Crystal & Space group & Case & Theory & Length of the most stretched Cu–Cu bond at 0% tensile strain [angstrom] & Length of the most stretched Cu–Cu bond at 1% tensile strain [angstrom] & Length of the most stretched Cu–Cu bond at 2.5% tensile strain [angstrom] & Length of the most stretched Cu–Cu bond at 5% tensile strain [angstrom] & Length of the most stretched Cu–Cu bond at 6.2% tensile strain [angstrom] & Length of the most stretched Cu–Cu bond at 7.5% tensile strain [angstrom] \\
\hline
Cu (copper) & Fm$\bar{3}$m & periodically ordered alloy containing 1 Ge_Cu per 16 Cu lattice sites, Cu$_{15}$Ge (neutral, Im-3m), loaded in tension along [110] with the transverse and shear stresses relaxed & r2SCAN & 2.560 & 2.587 & 2.627 & 2.694 & 2.727 & 2.759 \\